{"compound": "unsupported 2-cation-layer slab model of the brookite TiO2 (001) surface", "system": "hkl relative to a 9.2 Å × 5.4 Å × 5.1 Å cell, unpassivated", "method": "r2SCAN+rVV10", "remark": "not checked against measurements; the film left that phase as it relaxed, and what it became depends on the search", "half the slab's total excess 2D stress along the 5.44 Å lattice vector (tensile positive) [N/m]": -1.22, "excess in-plane normal force per unit width per face perpendicular to the 5.44 Å cell edge (positive in tension) [N/m]": -0.70, "unsigned excess shear stress τ per film face along the cell's 5.44 Å side [N/m]": 0.01}